{"formula": "C18H14O", "sg": "P-1, no. 2", "xc": "r²SCAN+rVV10", "2p-projected electron count per C site in the occupied bands": 2.8, "occupied C 2p band centre relative to the VBM [eV]": -5.20, "1s-projected electron count per H site in the occupied bands": 0.7, "occupied H 1s band centre relative to the VBM [eV]": -6.06, "2p-projected electron count per O site in the occupied bands": 4.5, "occupied O 2p band centre relative to the VBM [eV]": -4.21}
{"formula": "Sc3Cu2Ga4", "sg": "C2/m, no. 12", "xc": "DFT (r2SCAN)", "3d-projected electron count per Sc site in the occupied bands": 1.9, "mean energy of the filled scandium 3d states measured from the Fermi level [eV]": -2.04, "3d-projected electron count per Cu site in the occupied bands": 9.7, "mean energy of the filled copper 3d states measured from the Fermi level [eV]": -3.47, "4s-projected electron count per Ga site in the occupied bands": 1.1, "mean energy of the filled gallium 4s states measured from the Fermi level [eV]": -6.97}
{"formula": "NbPt12Sn3", "sg": "P4/mmm, no. 123", "xc": "DFT (r2SCAN)", "4d-projected electron count per Nb site in the occupied bands": 4.0, "mean energy of the filled niobium 4d states measured from the Fermi level [eV]": -4.46, "5d-projected electron count per Pt site in the occupied bands": 9.0, "mean energy of the filled platinum 5d states measured from the Fermi level [eV]": -3.91, "5s-projected electron count per Sn site in the occupied bands": 1.4, "mean energy of the filled tin 5s states measured from the Fermi level [eV]": -8.71}
{"formula": "Ca6SeS5", "sg": "C2/m, no. 12", "xc": "DFT (r2SCAN)", "4p-projected electron count per Se site in the occupied bands": 5.4, "occupied Se 4p band centre relative to the VBM [eV]": -1.24, "3p-projected electron count per S site in the occupied bands": 5.4, "occupied S 3p band centre relative to the VBM [eV]": -1.51}
{"formula": "C22H26CuF6N6O2Si", "sg": "P-1, no. 2", "xc": "r²SCAN+rVV10", "3p-projected electron count per Si site in the occupied bands": 0.6, "occupied Si 3p band centre relative to the VBM [eV]": -6.08, "2p-projected electron count per C site in the occupied bands": 2.7, "occupied C 2p band centre relative to the VBM [eV]": -5.34, "2p-projected electron count per O site in the occupied bands": 4.7, "occupied O 2p band centre relative to the VBM [eV]": -3.87}
{"formula": "Ca8In2Si", "sg": "Immm, no. 71", "xc": "DFT (r2SCAN)", "5s-projected electron count per In site in the occupied bands": 1.6, "mean energy of the filled indium 5s states measured from the Fermi level [eV]": -5.32, "5p-projected electron count per In site in the occupied bands": 4.0, "mean energy of the filled indium 5p states measured from the Fermi level [eV]": -1.24, "3p-projected electron count per Si site in the occupied bands": 4.3, "mean energy of the filled silicon 3p states measured from the Fermi level [eV]": -2.00}
{"formula": "SrRhSi2", "sg": "Cmcm, no. 63", "xc": "DFT (r2SCAN)", "4d-projected electron count per Rh site in the occupied bands": 8.5, "mean energy of the filled rhodium 4d states measured from the Fermi level [eV]": -3.34, "3p-projected electron count per Si site in the occupied bands": 3.0, "mean energy of the filled silicon 3p states measured from the Fermi level [eV]": -3.35}
{"formula": "Pt2GaSe3", "sg": "P-3m1", "xc": "r²SCAN+rVV10", "5d-projected electron count per Pt site in the occupied bands": 8.6, "mean energy of the filled platinum 5d states measured from the Fermi level [eV]": -4.34, "4s-projected electron count per Ga site in the occupied bands": 1.6, "mean energy of the filled gallium 4s states measured from the Fermi level [eV]": -5.70, "4p-projected electron count per Ga site in the occupied bands": 1.5, "4p-projected electron count per Se site in the occupied bands": 4.3}